Simulation summary

r²SCAN predicts that PrPt2Zn4 [P42/mnm] (remark: 4f moments left out) has a magnetic moment of 0.00 μB/atom.